First-principles data

r²SCAN run on non-crystalline Ga₂O₃, Ga atom (neighbours O at 1.78, 1.80, 1.87 and 1.90 Å; nearest metal Ga at 2.99 Å; 2.41 Å from the defect) at interstitial H (charge +1; as a hydroxyl; nearest metals Ga at 2.4 Å, Ga at 2.4 Å, Ga at 2.8 Å, Ga at 3.0 Å and Ga at 3.3 Å) (remark: such values missed their lab check; a learned potential made the glass) finished: quadrupole coupling C_Q of ⁷¹Ga = 24.6 MHz, field-gradient asymmetry η = 0.62
PBEsol ΔSCF on r²SCAN+rVV10 geometries run on surface-fluorinated monoclinic HfO₂(001) bearing 7.6 bridging fluorine atoms per square nanometer, surface Hf atom (bonded to 5 O and 2 F, and to N of the adsorbate; 1.3 Å below the adsorbate-free surface's top heavy atom) beside intact adsorbed N2H4, adsorption density 0.95 nm⁻² (remark: its lab check passed, but had no case like this; one of several forms of this termination; the surface is metastable, as it has a lower form; its calibration, in a metal, may not carry over; less sure for a transition metal in a compound) finished: core-level Hf 4f7/2 binding energy (from the vacuum level of the adsorbate-free surface, calibrated to one measured line) = 22.53 eV